Simulation summary

CsCl-type CoSi (Pm-3m) / RPBE (remark: doubtful: it includes the strain energy of another functional's geometry) / total energy with respect to the P213 structure: 198.6 meV atom⁻¹